Simulation summary

tetragonal RbLiZnS2 (#119)
functional: r2SCAN+rVV10
calculated band gap: 3.2 eV

orthorhombic Ga2Ge2Se5 (#33)
functional: HSE06
calculated direct band gap: 2.40 eV

(011) orthorhombic AgHgTeF surface (#51)
functional: r2SCAN
remark: perhaps lowered by a distortion
surface energy γ: 0.1 J m-2

orthorhombic Mg2CdTe3 (#44), temperature: 600, bands: hse06, carriers: electrons, doping: 19
functional: r2SCAN's bands fitted to HSE06's (with spin-orbit coupling)
E_g of the adopted band structure in HSE06 with spin-orbit interaction: 2.42 eV